InP (indium phosphide) (space group F4̄3m), ordered alloy with S substituting for 1 of 8 P atoms, In₈P₇S (F4̄3m), uncharged cell, stretched in the [111] direction with all other strains free to relax by DFT-r2SCAN → dilatation at 13.8% applied strain in tension 7.7 %, dilatation at 14.4% applied strain in tension 8.2 %, dilatation at 14.7% applied strain in tension 8.5 %, dilatation at 15% applied strain in tension 8.9 %
Ge (germanium), S_Ge–B_Ge complex, μ_tot(q = +1) = 0 μB, μ_tot(q = 0) = 1 μB by HISS + one-dimensional multiphonon theory with HSE06 coupling (remark: such values missed their lab check badly, and real capture can be far faster) → hole capture cross section by direct multiphonon emission at room temperature for the defect in charge state 0 1.7e-15 cm²
bare Ru(0001), O atom (bonded to C, and to Ru of the surface; accepting an H bond from O) of intact adsorbed 2,2,6,6-tetramethyl-3,5-heptanedione (enol), coverage 0.63 per nm² by r2SCAN ΔSCF on r2SCAN+rVV10 geometries (remark: its lab check passed, but had no case like this) → O 1s BE (vs. EF, one-point calibration to experiment) 530.51 eV
gaseous GaCl(OH), name: chloro(hydroxo)gallium by binary-encounter-Bethe (BEB) theory on G0W0 levels//ωB97X-D3(BJ) (remark: not checked against measurements) → Maxwellian EII rate coefficient at kT_e = 2 eV 2.2e-16 m³/s, Maxwellian EII rate coefficient at kT_e = 3 eV 1.8e-15 m³/s, Maxwellian EII rate coefficient at kT_e = 5 eV 1.2e-14 m³/s, Maxwellian EII rate coefficient at kT_e = 10 eV 5.9e-14 m³/s